monoclinic HfO2 in P21/c, interstitial Rh, in its lowest form at each charge
functional: HSE06
remark: not checked against measurements
lowest principal value of the elastic dipole (positive if it expands the crystal) (charge -1, Fermi level at the valence band top): 5.4 eV
middle principal value of the elastic dipole (positive if it expands the crystal) (charge -1, Fermi level at the valence band top): 13.8 eV
highest principal value of the elastic dipole (positive if it expands the crystal) (charge -1, Fermi level at the valence band top): 19.1 eV

4H-SiC, C antisite on the Si site adjacent to a substitutional vanadium impurity at the Si site, ground-state configuration in each charge state
functional: DD-r2SCAN
remark: not checked against measurements
lowest principal value of the elastic dipole (positive if it expands the crystal) (charge 0): -12.8 eV
middle principal value of the elastic dipole (positive if it expands the crystal) (charge 0): -9.8 eV
highest principal value of the elastic dipole (positive if it expands the crystal) (charge 0): -5.1 eV

ZrSiO4 in I41/amd, P on Si's site next to Y on Zr's site, in its lowest form at each charge
functional: HSEsol
remark: the pair may not be bound; not checked against measurements
lowest principal value of the elastic dipole (positive if it expands the crystal) (charge -2, Fermi level at the valence band top): 16.4 eV
middle principal value of the elastic dipole (positive if it expands the crystal) (charge -2, Fermi level at the valence band top): 18.2 eV
highest principal value of the elastic dipole (positive if it expands the crystal) (charge -2, Fermi level at the valence band top): 27.0 eV

α-Al2O3, Ca(Al)-H(i) pair, ground-state configuration in each charge state
functional: HSE06
remark: not checked against measurements
lowest principal value of the elastic dipole (positive if it expands the crystal) (charge 0): 20.0 eV
middle principal value of the elastic dipole (positive if it expands the crystal) (charge 0): 24.1 eV
highest principal value of the elastic dipole (positive if it expands the crystal) (charge 0): 27.8 eV